Calculated properties

RPBE//rev-vdW-DF2 predicts that the reaction HfCl4(g) + 3/2 (CH3)3CNH2(g) → HfN(s) + CH3C(CH2)CH3(g) + 1/2 CH3C(CH3)NH(g) + 1/4 C2H4(g) + 4 HCl(g) (remark: this method missed its lab check, putting depositions too far uphill) has an E_elec(products) − E_elec(reactants) of 4.46 eV, a thermodynamic driving force as ΔG of reaction at 200 °C, each gas at 1 bar of 1.82 eV, a thermodynamic driving force as ΔG of reaction at 300 °C, each gas at 1 bar of 1.37 eV and a thermodynamic driving force as ΔG of reaction at 400 °C, each gas at 1 bar of 0.93 eV.
RPBE//rev-vdW-DF2 gives the reaction 5 Ni(dmap)2(g) + 3 AlI3(g) → Ni5Al3(s) + 5 Hdmap(g) + 5 CH3N(CH3)CH2C(CH3)O(g) + 9/2 I2(g) (Hdmap: 1-dimethylamino-2-propanol, dmap: 1-dimethylamino-2-propoxide) (remark: this method missed its lab check, putting depositions too far uphill) an E_elec(products) − E_elec(reactants) of 1.14 eV, a thermodynamic driving force as ΔG of reaction at 200 °C, each gas at 1 bar of -5.76 eV, a thermodynamic driving force as ΔG of reaction at 300 °C, each gas at 1 bar of -7.10 eV and a thermodynamic driving force as ΔG of reaction at 400 °C, each gas at 1 bar of -8.43 eV.
RPBE//rev-vdW-DF2 predicts that the reaction Ni(dmap)2(g) + 2 AlH(CH3)2(g) → Ni(s) + 2 Al(dmap)(CH3)2(g) + H2(g) (dmap: 1-dimethylamino-2-propoxide) (remark: this method missed its lab check, putting depositions too far uphill) has an E_elec(products) − E_elec(reactants) of -4.60 eV, a thermodynamic driving force as ΔG of reaction at 200 °C, each gas at 1 bar of -4.24 eV, a thermodynamic driving force as ΔG of reaction at 300 °C, each gas at 1 bar of -4.18 eV and a thermodynamic driving force as ΔG of reaction at 400 °C, each gas at 1 bar of -4.12 eV.
RPBE//rev-vdW-DF2 gives the reaction Ru(acac)3(g) + 11/6 Al(CH3)3(g) → Ru(s) + 11/6 Al(acac)(CH3)2(g) + 2/3 CH3CHO(g) + 11/4 C2H4(g) + 5/6 CO2(g) (acac: acetylacetonate) (remark: this method missed its lab check, putting depositions too far uphill) an E_elec(products) − E_elec(reactants) of -3.06 eV, a thermodynamic driving force as ΔG of reaction at 200 °C, each gas at 1 bar of -5.46 eV, a thermodynamic driving force as ΔG of reaction at 300 °C, each gas at 1 bar of -5.92 eV and a thermodynamic driving force as ΔG of reaction at 400 °C, each gas at 1 bar of -6.38 eV.
rev-vdW-DF2 gives the overall reaction 5 Mo(CO)6(g) + 6 SiH2I2(g) → Mo5Si3(s) + 3 SiI4(g) + 30 CO(g) + 6 H2(g) (remark: this method missed its lab check, putting depositions too far uphill) an E_elec(products) − E_elec(reactants) of 21.75 eV, a thermodynamic driving force as ΔG of reaction at 200 °C, each gas at 1 bar of 1.92 eV, a thermodynamic driving force as ΔG of reaction at 300 °C, each gas at 1 bar of -1.83 eV and a thermodynamic driving force as ΔG of reaction at 400 °C, each gas at 1 bar of -5.54 eV.
optB88-vdW//rev-vdW-DF2 gives the reaction 5 Ni2Al3(s) + Ni(iPr-dad)2(g) → 11 NiAl(s) + 4 AlN(s) + 8 C(s) + 8 CH4(g) (iPr-dad: 1,4-diisopropyl-1,4-diazabutadiene) (remark: this method missed its lab check, putting depositions too far uphill) an E_elec(products) − E_elec(reactants) of -16.17 eV, a thermodynamic driving force as ΔG of reaction at 200 °C, each gas at 1 bar of -21.17 eV, a thermodynamic driving force as ΔG of reaction at 300 °C, each gas at 1 bar of -22.06 eV and a thermodynamic driving force as ΔG of reaction at 400 °C, each gas at 1 bar of -22.93 eV.
r2SCAN+rVV10//rev-vdW-DF2 predicts that the reaction 1/2 [Cu(iPr-amd)]2(g) + 1/2 [Al(N(CH3)2)3]2(g) + 1/2 H2(g) → Cu(s) + Al(N(CH3)2)2(iPr-amd)(g) + HN(CH3)2(g) (iPr-amd: N,N'-diisopropylacetamidinate) (remark: this method missed its lab check, putting depositions too far uphill) has an E_elec(products) − E_elec(reactants) of -0.84 eV, a thermodynamic driving force as ΔG of reaction at 200 °C, each gas at 1 bar of -1.47 eV, a thermodynamic driving force as ΔG of reaction at 300 °C, each gas at 1 bar of -1.62 eV and a thermodynamic driving force as ΔG of reaction at 400 °C, each gas at 1 bar of -1.76 eV.
optB88-vdW//rev-vdW-DF2 predicts that the reaction Ru(CO)5(g) + Al(CH3)3(g) → RuAl(s) + 3/2 C2H6(g) + 5 CO(g) (remark: this method missed its lab check, putting depositions too far uphill) has an E_elec(products) − E_elec(reactants) of 1.28 eV, a thermodynamic driving force as ΔG of reaction at 200 °C, each gas at 1 bar of -1.47 eV, a thermodynamic driving force as ΔG of reaction at 300 °C, each gas at 1 bar of -2.01 eV and a thermodynamic driving force as ΔG of reaction at 400 °C, each gas at 1 bar of -2.53 eV.
rev-vdW-DF2 predicts that the reaction Zr(N(CH3)2)4(g) + 2 SiH3N(CH3)2(g) → ZrSi2(s) + 6 CH3NCH2(g) + 6 H2(g) (remark: this method missed its lab check, putting depositions too far uphill) has an E_elec(products) − E_elec(reactants) of 7.08 eV, a thermodynamic driving force as ΔG of reaction at 200 °C, each gas at 1 bar of 0.39 eV, a thermodynamic driving force as ΔG of reaction at 300 °C, each gas at 1 bar of -0.77 eV and a thermodynamic driving force as ΔG of reaction at 400 °C, each gas at 1 bar of -1.94 eV.
r2SCAN+rVV10//rev-vdW-DF2 gives the reaction MoH2Cp2(g) + 2 SiH3CH3(g) → MoSi2(s) + 12/5 CpH(g) + 24/5 H2(g) (remark: this method missed its lab check, putting depositions too far uphill) an E_elec(products) − E_elec(reactants) of 0.70 eV, a thermodynamic driving force as ΔG of reaction at 200 °C, each gas at 1 bar of -1.96 eV, a thermodynamic driving force as ΔG of reaction at 300 °C, each gas at 1 bar of -2.44 eV and a thermodynamic driving force as ΔG of reaction at 400 °C, each gas at 1 bar of -2.92 eV.
optB88-vdW//rev-vdW-DF2 gives the reaction 2 MoF6(g) + 4 (CH3)2NNH2(g) → Mo2N(s) + 4 CH3NCH2(g) + 3/2 N2(g) + 12 HF(g) (remark: this method missed its lab check, putting depositions too far uphill) an E_elec(products) − E_elec(reactants) of 4.40 eV, a thermodynamic driving force as ΔG of reaction at 200 °C, each gas at 1 bar of -4.58 eV, a thermodynamic driving force as ΔG of reaction at 300 °C, each gas at 1 bar of -6.27 eV and a thermodynamic driving force as ΔG of reaction at 400 °C, each gas at 1 bar of -7.96 eV.
RPBE//rev-vdW-DF2 predicts that Ti(C6H6)2(g) + 2 SiH4(g) → TiSi2(s) + C6H6(g) + 3 C2H2(g) + 4 H2(g) (remark: this method missed its lab check, putting depositions too far uphill) has an E_elec(products) − E_elec(reactants) of 4.60 eV, a thermodynamic driving force as ΔG of reaction at 200 °C, each gas at 1 bar of 0.91 eV, a thermodynamic driving force as ΔG of reaction at 300 °C, each gas at 1 bar of 0.21 eV and a thermodynamic driving force as ΔG of reaction at 400 °C, each gas at 1 bar of -0.49 eV.